Benchmark for perovskite GdCoO3

### Density
| source | value | notes |
|---|---|---|
| r²SCAN | 8.33 g/cm³ | calculated |
| GGA-PBE | 8.17 g/cm³ | calculated |
| r2SCAN+U | 8.29 g/cm³ | calculated |
| lab | 8.397 g/cm³ | perovskite, from unit-cell volume |